Calculated properties

| formula | space group | system | method | result |
|---|---|---|---|---|
| HfZrGe2 | Pmc21 | (010) surface, 10.7 Å film | r2SCAN+D3(BJ) | DOS within ~0.2 eV of E_F 0.664 states/eV per atom |
| L12-ordered AgCu3(1 1 1) surface | - | 4.3-Å-thick slab | GGA-PBEsol | DOS within ~0.2 eV of E_F 0.294 states/eV per atom |
| SrPtIn | - | thin (001)-oriented layer, about 14 Å thick, orientation given in the ordered crystal's axes, with copper in place of the outermost platinum | HISS | DOS within ~0.2 eV of E_F 0.447 states/eV per atom |
| ScRu2Bi(1 1 0) surface | Fm-3m | 6.8-Å-thick slab | r²SCAN | DOS within ~0.2 eV of E_F 0.844 states/eV per atom |
| Pd3CuIn2(1 1 0) surface | P4/mmm | 4.6-Å-thick slab | r2SCAN+SOC | DOS within ~0.2 eV of E_F 0.438 states/eV per atom |
| WRu2Ga(1 1 0) surface | P4/mmm | 8.4-Å-thick slab | WC | DOS within ~0.2 eV of E_F 0.752 states/eV per atom |
| Heusler Co2MnGa(1 1 0) surface | Fm-3m | 4.0-Å-thick slab | vdW-DF-cx | DOS within ~0.2 eV of E_F 1.246 states/eV per atom; spin polarization P close to the Fermi level -24.38 %; maximum site-projected spin moment 3.204 μ_B |
| PdAgS4(0 1 0) surface | P2/c | 3.9-Å-thick slab | GGA-PBEsol | DOS within ~0.2 eV of E_F 0.394 states/eV per atom |
| Ag4ZnIn2(1 0 0) surface | C2/m | 17.4-Å-thick slab | GGA-PBEsol | DOS within ~0.2 eV of E_F 0.292 states/eV per atom |
| Ni3Ge | - | thin (100)-oriented layer, roughly 9 Å in thickness, outermost Ni sites occupied by Ru | r²SCAN | DOS within ~0.2 eV of E_F 1.090 states/eV per atom |
| RuCo2Al(1 1 0) surface | Fm-3m | 4.1-Å-thick slab | PBEsol+SOC | DOS within ~0.2 eV of E_F 1.176 states/eV per atom; maximum site-projected spin moment 1.085 μ_B; maximum magnitude of the site-projected orbital moment 0.088 μ_B |
| Ni2SeTe2(1 0 0) surface | P-1 | 10.9-Å-thick slab | r²SCAN | DOS within ~0.2 eV of E_F 0.579 states/eV per atom |